NaSr7Ge8O24 [Pm-3m] by r2SCAN meta-GGA => theoretical band gap 0.00 eV